First-principles data

| Compound | Symmetry | System | Functional | Remark | Result |
|---|---|---|---|---|---|
| isolated neutral K–Ag atom pair | - | lowest-energy electronic solution found, interaction potential in units of the bare nucleus–nucleus Coulomb energy | scalar-relativistic r2SCAN | not checked against measurements | Coulomb screening function at an internuclear distance of 2 Å 0.000191; Coulomb screening function at an internuclear distance of 2.2 Å -3.6e-05; Coulomb screening function at an internuclear distance of 2.4 Å -0.000181 |
| Si(100)-(2×1), with one OH and one H on each dimer, and every OH on the same side of the row | - | C atom (bonded to 2 H, C and Al; one of 3 alike) of intact adsorbed AlEt3, coverage 0.85 per nm² | r2SCAN ΔSCF on r2SCAN+rVV10 geometries | not checked against measurements | C 1s core-level shift vs. C bonded to 2 H, C and Al in gas-phase Al(C2H5)3 -2.26 eV; initial-state part of the C 1s shift (relative to C bonded to 2 H, C and Al in gaseous AlEt3) -0.80 eV; final-state (screening) part of the C 1s shift (relative to C bonded to 2 H, C and Al in gaseous AlEt3) -1.46 eV |
| O⁻ formation from gaseous SeO2(OH) by electron-induced ion-pair dissociation, leaving SeO(OH)⁺ | - | - | ωB97M-V//ωB97X-D3(BJ) | not checked against measurements | thermochemical threshold at 0 K 10.01 eV |
| dissociation of adsorbed cyclo[C(CO)CHCHCHCH] into cyclo[C(C)CHCHCHCH]* and O* on Rh(211) | - | - | harmonic transition-state theory on optB88-vdW//rev-vdW-DF2 | the same calculation in rev-vdW-DF2 missed its lab check on barriers | log10 k_fwd (s⁻¹) at 200 °C 3.2; log10 k_fwd (s⁻¹) at 300 °C 4.8; log10 k_fwd (s⁻¹) at 400 °C 6.0; log10 kb (s⁻¹ per site, unit coverages) at 300 °C 3.1; log10 of the reactive sticking coefficient at 300 °C 0.0 |
| a-Si3N4 with an areal density of 4.3 per nm² for NH2 and 4.3 per nm² for NH | - | WCl5 adsorbed, surface cell area 1.16 nm² | HSE06-D3(BJ)//r2SCAN+rVV10 | not checked against measurements; includes a surface proton's move; one patch of a glass that a learned potential made; the slab has a lower form | molecular adsorption energy, E(surface + molecule) − E(surface) − E(molecule) -2.61 eV |
| isobutane adsorbed on hydroxylated α-Al2O3(0001), with 15.3 bridging OH per nm² | - | molecular adsorbate, areal density 0.73 nm⁻² | r2SCAN+rVV10 | - | adsorbate net charge from Bader analysis 0.00 e; adsorption-induced vacuum level shift 0.06 eV |
| amorphous In-Zn oxide (In:Zn = 1:3) | - | In atom (bonded to 6 O; 2.66 Å from the defect) at interstitial H (charge +1; as a hydroxyl; nearest metals Zn at 2.4 Å, Zn at 2.4 Å, Zn at 2.4 Å, In at 2.5 Å and In at 2.7 Å) | LAK on r2SCAN geometries | such values missed their lab check, which had only other elements; a learned potential made the glass; the sign means little, as η is near 1 | ¹¹⁵In NMR quadrupolar coupling parameter C_Q 139 MHz |
| Ga–P bond cleavage in Ga(OH)2(H2O)-PH2 (a cluster model of GaP) by OH⁻ in aqueous solution | - | 1 further explicit water, etchant at 1 mol/L, hydrolysis | PBE0-D3(BJ)/SMD//B3LYP-D4 | this method missed its lab check; the change with temperature is unreliable; the metal has fewer neighbors than in many solids, so may react far more easily than its film; the metal may hold too few waters; with so few waters the separated reactants lie too high, so the etchant seems too reactive; ωB97M-V's barriers on metals are below measured ones | base-10 logarithm of the per-bond Eyring rate in s⁻¹ at 80 °C and an etchant concentration of 1 mol L⁻¹ -2.4 |
| the aqueous cleavage of the Si-N bond of Si(NHSiH3)F2-NHSiH3 (a cluster model of silicon nitride) by OH⁻ | - | 3 further explicit waters, etchant at 1 mol/L, associative path | ωB97M-V/C-PCM//B3LYP-D4 | this method missed its lab check; ωB97M-V's Si-N barriers are far below those from measured etch rates | ΔG‡ at 25 °C (maximum rise in G from the reactants or any prior minimum) 54.2 kJ mol⁻¹; base-10 logarithm of the per-bond Eyring rate in s⁻¹ at 25 °C and an etchant concentration of 1 mol L⁻¹ 3.3 |
| 4H-SiC | P63mc | Ti on Si's site next to a vacancy of Si, 4H polytype, charge -3, spin 1/2, on the hexagonal site of Si and the quasi-cubic site of Si, about C1 symmetry, nucleus: Si with 4 C at 1.83 to 1.91 Å, 1.83 Å from the atom with the most spin, the higher in isotropic coupling's size of 2 such | HSE06 | the isotropic part lacks core polarization | weakest principal silicon-29 hyperfine coupling 32.1 MHz; middle principal silicon-29 HFC value by magnitude 32.9 MHz; largest-magnitude principal component of A(²⁹Si) 35.2 MHz |
| pristine iridium (111) substrate | - | surface Ir atom (bonded to 9 Ir, and to C of the adsorbate; 0.2 Å above the adsorbate-free surface's top heavy atom) beside intact adsorbed Mo(CO)6, adsorbed at an areal density of 0.98/nm² | RPBE ΔSCF on r2SCAN+rVV10 geometries | its lab check passed, but had no case like this; at best metastable, as a reacted form is lower | binding energy Eb of the iridium 4f7/2 level with respect to the Fermi energy after calibration to one experimental line 60.75 eV; Ir 4f7/2 core-level shift with respect to the substrate line -0.06 eV |
| hydrogenated amorphous silicon nitride (a-SiN:H, 20 at.% H, Si44N62H26 supercell) | - | one HF molecule | transition-state theory on r2SCAN on r2SCAN+rVV10 geometries | not checked against measurements; the glass is a bond-switching model; may hold only below about 10^-1 Pa; for the intact gas, which may also react with the glass; may be too low, as a cell with no path isn't counted; uncertain by an order of magnitude or more; a real film may be far more permeable; in some cells one of the path's saddles is unconfirmed, so the barrier may be too low | 3-cell median of log₁₀ permeability at 25 °C in the dilute limit, with permeability in mol·m/(m²·s·Pa) -21.6 |
| cyclo[CCHCHCHCHCH](ads) → CHCHCHCCHCH(ads) on Ru(10-11) | - | - | rev-vdW-DF2 | this method missed its lab check | activation energy from the adsorbed reactant 1.07 eV |
| rearranged, initially bare monoclinic HfO2(001) surface at an adsorbed HCl coverage of 0.9 nm⁻² | - | 1.05 nm² supercell | r2SCAN+rVV10 | - | ⟨q_Bader⟩, added H, CN_O = 1 0.61 e; r(H-O), average bond length for added H atoms bonded to 1 O 0.962 Å |
| gaseous SrMe⁺ | - | singlet, cation of: methylstrontium | ωB97X-D3(BJ) | - | Sr Hirshfeld charge 1.33 e; q_Hirshfeld(CH₃) -0.33 e |
| amorphous InGaZnO4 quenched at 3 K/ps | - | Zn atom (bonded to 5 O; 2.95 Å from the defect) at interstitial H (charge -1; as a hydroxyl; nearest metals Zn at 2.4 Å, Ga at 2.5 Å, In at 2.6 Å, In at 2.7 Å and Zn at 3.0 Å) | r2SCAN | not checked against measurements; a learned potential made the glass; it may ionize in a larger cell; metals trap two of the electrons, and in HSE06 such forms are almost never as stable as charge +1; includes a lasting rearrangement of the glass; without the cell's charged background, about 0.2 eV higher per unit of positive charge; with the core hole its sign may differ | initial-state ΔBE(Zn 1s) vs. the Zn mean in the defect-free film -0.01 eV; change in the atom's initial-state Zn 1s binding energy on introducing the defect 0.21 eV |
| monoclinic zirconium oxide | #14 | O(i), charge 0, on the O site with 3 Zr at 2.05 to 2.16 Å, atom: O with 1 O at 1.48 Å and 3 Zr at 2.20 to 2.39 Å, part of the defect | HSE06 ΔSCF on r2SCAN geometries | such values missed their lab check | O 1s core-level binding energy shift relative to the average over O sites in the perfect crystal 2.46 eV |
| MnP-type NiSi with Cl substituted on Ni sites at the (101) twin boundary | - | 1 solute atom per 1.01 nm² | r2SCAN | not checked against measurements; the solute relaxes over 1 Å off that site | lowest segregation energy, referenced to a substitutional site in bulk NiSi (negative values favour segregation) -2.90 eV |
| pristine molybdenum (110) substrate | - | N atom (in N2; bonded to N, and to 3 Mo of the surface; one of 2 alike) of reacted N2O (split into N2 (on Mo) and O (on Mo)), adsorbed at an areal density of 0.89/nm² | r2SCAN on r2SCAN+rVV10 geometries | other products may be lower | ground-state q_Bader(N) -0.70 e; QTAIM charge of N in the presence of the core hole, including the hole's charge -0.85 e; Bader electron gain ΔN of the adsorbate in response to core ionization (overestimates the transferred charge) 0.96; spread of the N 1s initial-state shifts across like atoms (highest minus lowest) 0.13 eV |
| bond scission of adsorbed CHCO that gives CHC* and O* on copper (111) | - | - | rev-vdW-DF2 | this method missed its lab check | activation energy from the adsorbed reactant 2.31 eV |
| YNi4Si (yttrium nickel silicide) | #65 | orientation average, monocrystalline, completely diffuse surface scattering, lattice constant a < b | RPBE + a Boltzmann size-effect model | not checked against measurements; its bulk resistivity comes from a calculation that missed its lab check | electrical resistivity as a 5 nm thin film at 295 K 29.0 μΩ cm; electrical resistivity as a 10 nm thin film at 295 K 23.0 μΩ cm; electrical resistivity as a 20 nm thin film at 295 K 19.8 μΩ cm; electrical resistivity as a 50 nm thin film at 295 K 18.0 μΩ cm |
| TaCl5⁺ + CO + 2e⁻ channel in electron ionization of gas-phase TaCl5(CO) | - | - | ωB97M-V//ωB97X-D3(BJ) | not checked against measurements | thermochemical threshold at 0 K 10.66 eV |
| a Si vacancy near the interface of pseudomorphic Si0.5Ge0.5 on Si(001) | - | 4.9 Å into the Si0.5Ge0.5 from interface 1, at a site bonded to 2 Ge + 2 Si | HSE06 | one site in one model; this method missed its lab check | vertical trap level above EV of Si0.5Ge0.5, charge state -1 → -2 0.72 eV; structural relaxation energy after vertical charging, q = -1 to q = -2 0.12 eV; vertical trap level above EV of Si0.5Ge0.5, charge state -2 → -1 0.43 eV; structural relaxation energy after vertical charging, q = -2 to q = -1 0.17 eV; configuration-coordinate difference ΔQ between the -1 and -2 charge states 3.2 amu^½ Å |
| HfCl4 on the fully Ge–H terminated Ge(111) surface | - | molecular adsorbate, areal density 0.80 nm⁻² | r2SCAN+rVV10 | - | adsorbate net charge from Bader analysis -0.06 e; adsorption-induced vacuum level shift 0.46 eV |